First-principles data

InGa₂Al₃P₆(100) surface [C2], 17.6 Å slab; r2SCAN; electron affinity 4.31 eV
NbCo₅(100) surface [Cmmm], 5.3 Å slab; HSE06 (remark: doubtful: it includes the strain energy of another functional's geometry); surface energy 1.69 J/m2
Ba₂TiSe₄, (100)-oriented film, ≈7-Å-thick layer with the outermost Se substituted by Te, indices in the ordered crystal's lattice basis; r2SCAN; work function 4.47 eV
HfNbAu(100) surface [P4/nmm], 8.5 Å slab; SevenNet-0 (machine-learned potential); surface energy 1.79 J/m2
Pd₄SiP [I4₁/amd]; PET-MAD-S 1.6 (machine-learned potential) (remark: without LO-TO splitting); highest zone-center phonon 335 cm-1
Ga₅P₄Sb [I4̄]; PET-OMAD-S+D3(BJ) (machine-learned potential); bulk modulus 77 GPa
Sr₆Al₃GaAs₈ [P1]; HSE06; density 4.360 g/cm³; mean distance to the nearest neighbour 2.680 Å; lattice constant a 6.834 Å; lattice constant b 8.568 Å; lattice constant c 8.573 Å; mean distance from Ga to its 4 nearest neighbours 2.513 Å
TiCo₄Ni₄ [I4/mmm]; SevenNet-0 (machine-learned potential); formation energy -0.11 eV/atom
Sb₂STe₂ [P2/m], nanosheet, 2L; SG4; theoretical band gap 0.28 eV
MnIr₂Co(100) surface [I4̄m2], 5.5 Å slab; MACE-MPA-0 (machine-learned potential); surface energy 2.51 J/m2
BaMg₆Ag₂Au₂ [Amm2]; vdW-DF3-opt1 (remark: doubtful: it includes the strain energy of another functional's geometry); energy of mixing from BaMg6Ag4 and BaMg6Au4 in the P-6m2 structure -10.89 meV/atom
LaYCu₂O₂Te₂ [P4mm], neutral vacancy on the O sublattice, 32-atom supercell; PBE0; theoretical widest gap near the Fermi level 1.690 eV; theoretical gap between filled and empty levels 1.690 eV
Sc₂SbBi [R3̄m], neutral vacancy on the Sc sublattice, 28-atom supercell, elemental reference states; HSE06 (remark: doubtful: it includes the strain energy of another functional's geometry); formation energy 3.84 eV
Sc₆SnGeN [F4̄3m]; PBEsol; density of states within about 0.4 eV of the Fermi level 1.020 states/eV per atom; energy of mixing from Sc6Sn2N and Sc6Ge2N in the Fm-3m structure 9.431 meV/atom
UO₂F₂ [R3̄m], nanosheet, 2L; HSE06+D3(BJ); theoretical band gap 5.04 eV
B₄NP₂As(010) surface [Cm], 6.1 Å slab; LDA; ionization potential 5.82 eV
SrTiF₅ [C2/c], neutral Ti on the Sr site, 28-atom supercell, elemental reference states; r2SCAN; formation energy 3.70 eV
Ag2Ga4As2SeS3 [C2]; PET-OMat-S (machine-learned potential); volume 23.4 Å³/atom
ZrCu₅Al₇ [C2], neutral Zr on the Al site (next to 9 Al, 4 Cu and 1 Zr), 26-atom supercell; vdW-DF-cx; density of states within about 0.4 eV of the Fermi level 0.337 states/eV per atom
TiTa4Mo5 [P4/mmm], (110) surface, 6.8 Å film; r2SCAN+D3(BJ)-ATM; theoretical band gap 0.00 eV
Hf₅ZrCo₄ [P4/mmm]; PBEsol; bulk modulus 150 GPa
CaY₅Se₆(010) surface [C2/m], 6.0 Å slab; PBEsol; surface energy 1.06 J/m2
InVO₄-V, substitutional Mn impurity at the vanadium site, substitution level 1/4; r2SCAN; lattice constant a 4.737 Å; lattice constant b 5.592 Å; lattice constant c 4.985 Å; mean distance from the doped site to its 6 nearest neighbours 1.870 Å; change in volume per atom -0.343 %
Sn₅Si₃Ge₈ [Pm]; PBEsol; formation energy 0.10 eV/atom